Simulation summary

Within r²SCAN, a F–F defect pair (F_i–F_i) in diamond cubic silicon (Fd-3m, cubic) (charge 0, C2h symmetry, atom: one of the defect's two F, with 2 Si as neighbours) (remark: further local modes may be missing) is found to have a Si–F–Si bond angle of 112 °.

Within PBEsol ΔSCF on r²SCAN+rVV10 geometries, an N atom (bonded to 2 C and Hf, and to In of the surface) of intact adsorbed Hf(NMe2)4 on bare a-InGaZnO4 (θ = 0.86 nm⁻²) (remark: its lab check passed, but had no case like this; one small patch, and a learned potential made the glass; partly dissociated, with a bond stretched by over 18%) is found to have a N 1s core-level binding energy (CLBE, from the surface's pre-adsorption vacuum level, aligned to one measured peak) of 404.00 eV.

Cl located at the Σ5 (001) twist grain boundary of fcc Cu (substituted for the most compressed Cu atom, one solute atom per 0.64 nm² of grain boundary) was studied in r²SCAN (remark: this method missed its lab check), where its impurity segregation energy with respect to the substitutional position in bulk Cu (negative = attractive) equals -0.01 eV.

Within HSE06 ΔSCF on r²SCAN+rVV10 geometries, an O atom (in C2H7HfO3; bonded to C and Hf, and to Hf of the surface; one of 2 alike) of the adsorbed product of the step O-Hf(OMe)3* + H2O → O-Hf(OH)(OMe)2* + MeOH (earlier: Hf(OMe)4 monomer binds at O-H and loses OMe as MeOH) on hydroxylated monoclinic HfO2(-111), with 2.3 terminal OH and 2.3 bridging OH per nm² (coverage 0.76 per nm²) (remark: not checked against measurements; the product may have lower forms) is found to have an O 1s core-level shift (CLS) from the O with bonded neighbors C and Hf in an isolated Hf(OMe)4 molecule of 0.07 eV.